First-principles data

At the HSE06 hybrid DFT level, Sr6Cu3N5 [P42mc] shows a calculated least direct gap of 1.62 eV and a calculated band gap with spin-orbit coupling of 1.48 eV.

At the HSE06 hybrid DFT level, monoclinic Ho1 S3 Tl3 [P2$_1$/m] (remark: 4f levels left out) shows a calculated least direct gap of 2.33 eV.

At the HSE06 hybrid DFT level, monoclinic Na1 S3 Tl1 [Cm] shows a calculated least direct gap of 2.13 eV.

At the HSE06 hybrid DFT level, monoclinic K2 O5 Ti2 [C2/m] shows a calculated least direct gap of 5.06 eV.

At the HSE06 hybrid DFT level, hexagonal Al1 Ni1 S7 Sc3 [P6$_3$] shows a calculated least direct gap of 2.84 eV.

At the HSE06 hybrid DFT level, Ag2TeS3 [Cc] shows a calculated least direct gap of 1.97 eV.

At the HSE06 hybrid DFT level, orthorhombic I2 O1 Sr2 [Ibam] shows a calculated least direct gap of 4.44 eV.

According to HSE06 hybrid DFT, tetragonal Ca1 O2 [I4/mmm] has a calculated least direct gap of 5.05 eV.

At the HSE06 hybrid DFT level, Ag2HgGeSe4 [P1] shows a calculated least direct gap of 1.18 eV and a calculated band gap with spin-orbit coupling of 1.11 eV.

At the HSE06 hybrid DFT level, CaSb2F8 [C2/m] shows a calculated least direct gap of 5.98 eV.

At the HSE06 hybrid DFT level, monoclinic Cs2 H2 O4 Si1 [C2/c] shows a calculated least direct gap of 5.61 eV.

According to HSE06 hybrid DFT, triclinic Ca1 Mg7 O24 Si8 [P1] has a calculated least direct gap of 6.72 eV.